Simulation summary

VCaO3 (Cmcm) was studied in PBEsol+U, where its maximum site-projected spin moment equals 1.061 Bohr magnetons.

KOsF6 (R-3) was studied in MS0, where its maximum site-projected spin moment equals 2.261 Bohr magnetons.

Within AM05+U, Fr2Mn2BrCl5 (Amm2) (+2.4% uniaxial strain along [100], other dimensions held) (remark: not the ground state) is found to have a maximum site-projected spin moment of 4.616 Bohr magnetons.

CsVS2 (C2/c) was studied in HSE (remark: doubtful: the run may have ended in a false, metastable or unconverged electronic or spin state), where its maximum site-projected spin moment equals 0.831 Bohr magnetons.

Within HSE12s, Li2MoBr6 (R-3) is found to have a maximum site-projected spin moment of 1.691 Bohr magnetons.

Within WC, LaCrO3 (R-3c) (remark: not the ground state) is found to have a maximum site-projected spin moment of 2.586 Bohr magnetons. As measured, LaCrO3 (perovskite, Pnma) has an ordered moment of 2.8 μB (for Cr).

Within MS1, VK2Br3F (Immm) (remark: not the ground state) is found to have a maximum site-projected spin moment of 2.673 Bohr magnetons.

Within r²SCAN, hexagonal CsVCl3 (P63/mmc) (remark: not the ground state) is found to have a maximum site-projected spin moment of 2.617 Bohr magnetons. In the lab, CsVCl3 (P63/mmc) shows an ordered moment of 1.9 μB (CsNiCl3 type, single crystal, for V, extrapolated to 0 K).

Within HISS, MgCdCo2O4 (R3m) (remark: not the ground state) is found to have a maximum site-projected spin moment of 2.615 Bohr magnetons.

Within r²SCAN, V3Ba2O9 (P21) (+1.5% uniaxial strain along [001]) is found to have a maximum site-projected spin moment of 0.769 Bohr magnetons.

CdNiC2O6 (R-3) (-1% biaxial strain in the (0001) plane) was studied in HSE, where its maximum site-projected spin moment equals 1.773 Bohr magnetons, its energy relative to the unstrained structure equals 1.563 meV atom⁻¹ and its mean biaxial stress (tension positive) equals -2.448 GPa.

AlB2-type MnB2 (P6/mmm) (+2.25% shear strain between [0001] and [11-20]) was studied in GGA-PBEsol (remark: doubtful: the result may have an error that comes from the set-up or the analysis), where its maximum site-projected spin moment equals 2.123 Bohr magnetons. Measurements on unstrained MnB2 (P6/mmm) find an ordered moment of 2.6 μB (for Mn, 77 K).

Within sX-LDA, MoNaCl6 (R-3) (+3% uniaxial strain along [0001], other dimensions held) is found to have a maximum site-projected spin moment of 1.015 Bohr magnetons.

Within r²SCAN+rVV10, FeCaOS (P21) (+2.4% biaxial strain in the (100) plane) is found to have a maximum site-projected spin moment of 3.236 Bohr magnetons.

VSeBr (P21/m) was studied in HISS, where its maximum site-projected spin moment equals 2.116 Bohr magnetons.

Ir4ErSr (F-43m) was studied in GGA-PBEsol, where its maximum site-projected spin moment equals 2.614 Bohr magnetons.

MnPbF6 (R-3m) was studied in HSE, where its maximum site-projected spin moment equals 2.653 Bohr magnetons.

Within TASK, AlDyO3 (R-3c) is found to have a maximum site-projected spin moment of 4.776 Bohr magnetons. In experiments on AlDyO3 (orthorhombic perovskite, Pnma), the ordered moment is 9.2 μB (for Dy).

hexagonal Gd2O3 (P-3m1) (+3.38% shear strain between [1-100] and [0001]) was studied in DD-r²SCANH, where its maximum site-projected spin moment equals 6.935 Bohr magnetons.

ScFeF6 (R-3) (on the lattice of FeAuF6) was studied in r²SCAN, where its maximum site-projected spin moment equals 4.202 Bohr magnetons.

FeBr4 (Cmmm) was studied in SCAN+rVV10, where its maximum site-projected spin moment equals 3.462 Bohr magnetons.

Within PBEsol+SOC, TbNaO2 (I41/amd) (+1% biaxial strain in the (001) plane, other dimensions held) is found to have a maximum site-projected spin moment of 5.738 Bohr magnetons and a maximum magnitude of the site-projected orbital moment of 1.324 Bohr magnetons.

MnCu2GeSe3Te (Cm) was studied in LAK, where its maximum site-projected spin moment equals 4.363 Bohr magnetons.

WV6O12 (R-3) (on the lattice of In6WO12) was studied in HSE, where its maximum site-projected spin moment equals 1.727 Bohr magnetons.